| crystal | space group | system | functional | result |
|---|---|---|---|---|
| L10 FePt | P4/mmm | double counting: fixed, kelvin: 600 | r²SCAN+DMFT at 600 K with a fixed double counting, paramagnetic | gap in the paramagnetic DMFT spectral function 0.0 eV |
| Ag6AuSc5(SeO4)12 | C2/m | - | HSEsol | computed VBM–CBM gap 2.14 eV |
| A15 Nb3Ir(221) slab | - | - | r²SCAN | surface formation energy 2.91 J/m2 |
| ZnBeTe2 | I-42d | (110) surface, slab: large | the study of adsorption in HSE06+D4 (starting from r²SCAN+rVV10's structures) | CO adsorption energy (HSE06+D4) -0.86 eV |